DFT results

When In substituting for Cd in CdSnZn2Te4 (I-4) (1 in 4) is calculated with HSE (remark: doubtful), the energy of substitution is 1.06 eV.
We ran optPBE-vdW on Al substituting for Zn in Mg3AuZn2 (P4/mmm) (1 in 8) and found that its energy of substitution is 0.23 eV.
We ran DFT-LDA on Pb_Ge in rhombohedral C1 Ge1 Mn3 (R-3m) (1/7 substitution) (remark: doubtful: it includes the strain energy of another functional's geometry) and found that its energy of substitution is 0.61 eV.
When Pb_In (site 2 of 2) in orthorhombic Al1 As2 In3 Sb2 (Amm2) (1/12 substitution) is calculated with r²SCAN, the energy of substitution is 1.11 eV.
We ran PET-OMat-S+D3(BJ) (machine-learned potential) on In substituting for Ga in Ag2Ga2SSe3 (C2) (1 in 8) and found that its energy of substitution is 0.25 eV.
When Sb substituting for Se in Cu3AsSe4 (I-42m) (1 in 16) is calculated with HSE, the energy of substitution is 1.29 eV.
When Cd substituting for Cu in CoAu2CuSn4 (P2/m) (1 in 4) is calculated with GAM (remark: doubtful: it includes the strain energy of another functional's geometry), the energy of substitution is 0.83 eV.
When Ni_Rh in rhombohedral In1 O6 Rh1 Sr3 (R-3c) (1/4 substitution) is calculated with WC (remark: doubtful: it includes the strain energy of another functional's geometry), the energy of substitution is 0.55 eV.
We ran rMS-RPBEl on Nb_Ta (next to 8 Ta) in monoclinic Mo1 Ta7 (C2/m) (1/28 substitution) (remark: doubtful: it includes the strain energy of another functional's geometry) and found that its energy of substitution is 0.00 eV.
We ran r²SCAN on Mn_Ti (6-fold site) in orthorhombic Fe4 P4 Ti3 (Immm) (1/9 substitution) (remark: doubtful: the cells may be in different spin or electronic states, so their differences needn't come from the stated change) and found that its energy of substitution is 1.62 eV.
We ran vdW-DF-C09 on Co_Cu in orthorhombic Au1 Cu1 Zn2 (Pmmn) (1/8 substitution) (remark: doubtful: it includes the strain energy of another functional's geometry) and found that its energy of substitution is 0.46 eV.
When Zn_Au in tetragonal Au2 Mn1 Pd9 (P4/mmm) (1/4 substitution) is calculated with SevenNet-l3i5 (machine-learned potential), the energy of substitution is -1.15 eV.
When Nb substituting for In in L12 Pt3In (Pm-3m) (1 in 8) is calculated with r2SCAN+SOC (remark: doubtful), the energy of substitution is -1.88 eV.
When Ag substituting for Pt (next to 8 Al, 1 Cu, 4 Ni and 1 Pt) in Pt2Ni3CuAl6 (Cm) (1 in 6) is calculated with r2SCAN+SOC (remark: doubtful: it includes the strain energy of another functional's geometry), the energy of substitution is 2.30 eV.
When Pd_Ge in tetragonal germanium dioxide (1/16 substitution) is calculated with GGA-PBEsol, the energy of substitution is 4.10 eV.
We ran GGA-PBEsol on S_Se (next to 3 In and 1 Mg) in rhombohedral In4 Mg1 Mn1 Se8 (R3m) (1/16 substitution) (remark: not the ground state) and found that its energy of substitution is -0.24 eV.
When B_C (next to 3 Mo and 3 Ti) in monoclinic C2 Mo3 N2 Ti5 (C2) (1/6 substitution) is calculated with GGA-PBEsol, the energy of substitution is 0.70 eV.
We ran BEEF-vdW on Ta_Fe (next to 4 Fe and 4 Si) in D03 triiron silicide (1/24 substitution) (remark: doubtful: it includes the strain energy of another functional's geometry) and found that its energy of substitution is 0.91 eV.
We ran r²SCAN on Au_Pt (next to 4 Al, 4 Ni and 4 Pt) in monoclinic Al2 Ni3 Pt4 (C2/m) (1/16 substitution) and found that its energy of substitution is 0.82 eV.
We ran HSE on Ag_Pd (4-fold site) in orthorhombic Ir1 Pd3 Sc2 Si4 (C222) (1/9 substitution) and found that its energy of substitution is 2.35 eV.
We ran SevenNet-0+D3(BJ) (machine-learned potential) on Mg_Ge in tetragonal germanium disulfide (P42/nmc) (1/8 substitution) and found that its energy of substitution is 0.46 eV.
When Na_Ta in rhombohedral tantalum disulfide (R-3m) (1/8 substitution) is calculated with GAM (remark: doubtful: it includes the strain energy of another functional's geometry), the energy of substitution is 1.56 eV.
We ran r²SCAN on Re_V in α-zinc orthovanadate (1/4 substitution) (remark: doubtful) and found that its energy of substitution is 4.89 eV.
When a vanadium-for-Ti substitution in trigonal Ni1 Sb2 Ti3 Zr3 (P31m) (1/9 substitution) is calculated with PET-OMAD-S (machine-learned potential), the energy of substitution is 0.69 eV.
We ran r²SCAN on Cd_Ga (site 3 of 4) in rhombohedral Al1 Ga4 P1 Sb4 (R3m) (1/12 substitution) and found that its energy of substitution is 0.81 eV.
When Cs_Rb in tetragonal F6 Hg1 Na1 Rb2 (I4/m) (1/6 substitution) is calculated with PET-OMat-S (machine-learned potential), the energy of substitution is -0.04 eV.
We ran r2SCAN+D3(BJ) on F_S (site 1 of 4) in orthorhombic Bi3 In1 S6 (Cmc21) (1/24 substitution) (remark: doubtful: it includes the strain energy of another functional's geometry) and found that its energy of substitution is -1.52 eV.
We ran PET-MAD-S 1.6 (machine-learned potential) on Pd substituting for Au in Ca2AuAg (Fm-3m) (1 in 8) and found that its energy of substitution is 0.26 eV.
We ran GGA-PBEsol on Bi_Si (site 2 of 4) in monoclinic ordered Sn0.2Si0.8 (C2/c) (1/24 substitution) (remark: doubtful) and found that its energy of substitution is 0.96 eV.
When Ru_Rh in hexagonal Rh3 Ti1 (P63/mmc) (1/18 substitution) is calculated with r2SCAN+rVV10, the energy of substitution is 0.58 eV.
We ran r2SCAN+SOC on P_As in tetragonal As1 Pd1 Y1 (P4/nmm) (1/8 substitution) and found that its energy of substitution is -0.06 eV.
We ran DFT-LDA on Cu_Ni in tetragonal Mg1 Ni2 P2 (I4/mmm) (1/10 substitution) (remark: doubtful: it includes the strain energy of another functional's geometry) and found that its energy of substitution is 1.08 eV.